| Compound | Space group | Case | observed | Theory | Result |
|---|---|---|---|---|---|
| HfN | #194 | - | - | DFT-PBEsol | lattice constant a 3.120 Å; lattice constant c 5.379 Å |
| ordered InGa0.5Al0.5O3 | #146 | germanium replacing gallium (Ge_Ga), on 1 of 4 sublattice sites | - | DFT-PBE | lattice constant a 5.283 Å; lattice constant c 13.78 Å; mean distance from the doped site to its 6 nearest neighbours 1.978 Å; change in volume per atom 0.618 % |
| ScGaO3 | #148 | - | - | DFT-PBE | lattice constant a 5.220 Å; lattice constant c 14.01 Å; density 4.902 g/cm³; mean distance to the nearest neighbour 1.991 Å; shortest distance between two atoms 1.974 Å |
| ordered MoS1.5Te0.5 | #156 | antimony replacing tellurium (Sb_Te), on 1 of 4 sublattice sites | - | PBE+D3(BJ) | lattice constant a 3.212 Å; lattice constant c 12.49 Å; mean distance from the doped site to its 3 nearest neighbours 2.794 Å; change in volume per atom -0.648 % |
| CuO | #186 | - | CuO (tenorite, C2/c): density 6.51 g/cm³ (X-ray density) | DFT-PBEsol | lattice constant a 3.083 Å; lattice constant c 5.352 Å; density 5.997 g/cm³; mean distance to the nearest neighbour 1.898 Å; shortest distance between two atoms 1.898 Å |
| Li2CN2 | #139 | - | a = 3.69, c = 8.67 Å (tetragonal), density 1.51 g/cm³ (tetragonal) | DFT-PBEsol | lattice constant a 3.659 Å; lattice constant c 8.698 Å; density 1.537 g/cm³; mean distance to the nearest neighbour 1.564 Å; mean distance from N to its nearest neighbour 1.235 Å |
| GeSi2O6 | C2 | - | - | DFT (LDA) | lattice constant a 8.521 Å; lattice constant b 4.849 Å; lattice constant c 5.448 Å |
| Cd2Al5 | #139 | - | - | DFT-PBEsol | lattice constant a 2.927 Å; lattice constant c 29.31 Å |
| LiHS | #26 | phosphorus replacing sulfur (P_S) (site 1 of 2), on 1 of 8 sublattice sites | - | DFT (r2SCAN) | lattice constant a 6.018 Å; lattice constant b 4.034 Å; lattice constant c 7.834 Å; mean distance from the doped site to its nearest neighbour 1.416 Å; change in volume per atom 1.759 % |
| NiAs-type CrTe | - | - | a = 3.989, c = 6.224 Å (hexagonal pyrrhotite structure) | DFT-PBEsol | lattice constant a 4.051 Å; lattice constant c 5.999 Å; density 6.996 g/cm³; mean distance to the nearest neighbour 2.778 Å; shortest distance between two atoms 2.778 Å |
| ScSbSe2Te | #160 | - | - | PBE+D3(BJ) | lattice constant a 3.984 Å; lattice constant c 28.62 Å; density 5.728 g/cm³; mean distance to the nearest neighbour 2.791 Å; mean spacing of the layers 9.540 Å |
| Ga2AlP2Sb | #44 | lead replacing gallium (Pb_Ga) (next to 2 P and 2 Sb), -2.25% (001) epitaxial strain ({001} in tetragonal indexing), dopant fraction 1/10 | - | DFT-PBEsol | lattice constant a 3.920 Å; lattice constant b 3.922 Å; lattice constant c 17.72 Å; mean distance from the doped site to its 4 nearest neighbours 2.752 Å; change in volume per atom 1.841 % |
| ordered Ta0.5Nb0.5Al3 | #12 | - | - | DFT-PBE | lattice constant a 9.424 Å; lattice constant b 3.854 Å; lattice constant c 7.709 Å; β of the conventional cell 114.1 ° |
| Ta2N | #141 | - | Ta2N (hexagonal): density 15.86 g/cm³ | DFT-PBEsol | lattice constant a 4.372 Å; lattice constant c 8.130 Å; density 16.07 g/cm³; mean distance to the nearest neighbour 2.143 Å; shortest distance between two atoms 2.143 Å |
| RbCuTe | #129 | with +1% equibiaxial strain applied parallel to (001) | - | DFT-PBE | lattice constant a 4.769 Å; lattice constant c 8.068 Å |
| Si3C | #160 | - | - | DFT-PBE | lattice constant a 3.405 Å; lattice constant c 17.70 Å; density 2.697 g/cm³; mean distance to the nearest neighbour 2.031 Å; shortest distance between two atoms 1.919 Å |